Computed values

When KLi3S2 (P4/nmm) (gap: HSE06, wavelength: 589, thickness: 500) is calculated with r2SCAN+rVV10 with independent particles and HSE06's gap, at 589 nm, the real part of the refractive index at 589 nm (provided the direct gap exceeds the photon energy) is 1.97 and the optical birefringence at λ = 589 nm (provided ħω is below the direct bandgap) is 0.016.

We ran r2SCAN+rVV10 with independent particles and HSE06's gap, at 589 nm on vacancy-ordered double perovskite Rb<sub>2</sub>HfBr<sub>6</sub> (No. 225) (gap: HSE06, wavelength: 589, thickness: 500) and found that its real part of the refractive index at 589 nm (provided the direct gap exceeds the photon energy) is 1.93 and its optical birefringence at λ = 589 nm (provided ħω is below the direct bandgap) is 0.000.

We ran r2SCAN+rVV10 with independent particles and HSE06's gap, at 589 nm on tetragonal Cs<sub>3</sub>Cd<sub>2</sub>F<sub>7</sub> (No. 139) (gap: HSE06, wavelength: 589, thickness: 500) and found that its real part of the refractive index at 589 nm (provided the direct gap exceeds the photon energy) is 1.57 and its optical birefringence at λ = 589 nm (provided ħω is below the direct bandgap) is 0.003.

When ferroelectric orthorhombic HfO<sub>2</sub> (gap: HSE06, wavelength: 589, thickness: 500) is calculated with r2SCAN with independent particles and HSE06's gap, at 589 nm, the real part of the refractive index at 589 nm (provided the direct gap exceeds the photon energy) is 2.12 and the optical birefringence at λ = 589 nm (provided ħω is below the direct bandgap) is 0.049.